At the HSE06-D3(BJ)//r²SCAN+rVV10 level, the reaction Pd(NMe2)* + Cl* → Pd vacancy + PdCl(NMe2)(g) at a top Pd atom (originally bonded to 4 Cl) on α-PdCl₂(110) slab (A = 1.55 nm² per surface cell) (remark: not checked against measurements; another spin state is close in energy) shows a desorption energy of the etching product of 5.59 eV.
At the r²SCAN+rVV10 level, the reaction HfH2* + 2 F* → Hf vacancy + HfH2F2(g) at a top Hf atom (originally bonded to 6 F) on HfF₄ (1̄11) surface (A = 1.78 nm² per surface cell) (remark: not checked against measurements) shows a desorption energy of the etching product of 3.18 eV.
According to rev-vdW-DF2//r²SCAN+rVV10, the reaction Hf(en)* + 4 F* → Hf vacancy + HfF4(en)(g) (en = ethylenediamine) at a top Hf atom (originally bonded to 6 F) on HfF₄ (100) surface (A = 1.52 nm² per surface cell) (remark: not checked against measurements) has a desorption energy of the etching product of 3.51 eV.
According to rev-vdW-DF2//r²SCAN+rVV10, the reaction Al(tfac)* + 2 F* → Al vacancy + AlF2(tfac)(g) (tfac = trifluoroacetylacetonate) at a top Al atom (originally bonded to 5 F) on 5-coordinate surface site on α-AlF₃(011̄2) (A = 1.92 nm² per surface cell) (remark: not checked against measurements) has a desorption energy of the etching product of 4.98 eV.
According to r²SCAN+rVV10, the reaction Hf(CH3COO)3* + F* → Hf vacancy + HfF(CH3COO)3(g) at a top Hf atom (originally bonded to 6 F; already out on the surface, 6.3 Å from its lattice site) on fluorinated m-HfO₂(1̄11) with 18.3 F/nm² (on a reconstructed surface, cell area 1.31 nm²) (remark: not checked against measurements; includes a rearrangement of the surface; the last uptake includes an O atom's return to its site; the surface has many rebuilt forms, and lower ones may exist; the surface is metastable, as it has a lower form) has a desorption energy of the etching product of 4.10 eV.
At the RPBE//r²SCAN+rVV10 level, the reaction Al(N2H4)2* + 3 F* → Al vacancy + AlF3(N2H4)2(g) at a top Al atom (originally bonded to 3 F and 3 O) on fluorinated α-Al₂O₃(0001), θ(F) = 10.2 nm⁻² (on a reconstructed surface, cell area 1.37 nm²) (remark: not checked against measurements; a state may be metastable; the surface has many rebuilt forms, and lower ones may exist) shows a desorption energy of the etching product of 3.04 eV.